DFT results

Within r²SCAN, the point defect Cr_W (site 2 of 3) in V2W3N5 in Cm (on 1 of 9 sublattice sites) is found to have a density of states within about 0.4 eV of the Fermi level of 0.457 states/eV per atom, a spin polarisation near the Fermi level of 8.40 %, a net spin moment of the cell of 3.036 μB and a largest spin moment on one atom of 2.384 μB.

MgAlNO in Pca21 was studied in PBEsol, where its static dielectric constant equals 7.5.

Within LDA, the (11-20) surface of GeSi6C in R3m (9.2 Å film) is found to have a density of states within about 0.2 eV of the Fermi level of 0.280 states/eV per atom.

Within r2SCAN+rVV10, a LaO2(1 0 0) slab in Immm (11.1 Å slab) is found to have an ionization energy of 3.72 eV.

The neutral point defect V_In in ScInTe2 in R3m (28 atoms per supercell) was studied in HSE06, where its density of states within about 0.4 eV of the Fermi level equals 0.125 states/eV per atom.

Within PBEsol, the (100) surface of IrIn5 in I4/mcm (7.1 Å film) is found to have a density of states within about 0.2 eV of the Fermi level of 0.657 states/eV per atom.

a SrPSe3(1 1 0) slab in P21/c (9.2 Å slab) was studied in r²SCAN, where its ionization energy equals 4.86 eV.

a TiGe2(0001) slab in P6222 (11.3 Å slab) was studied in LDA, where its work function equals 4.11 eV.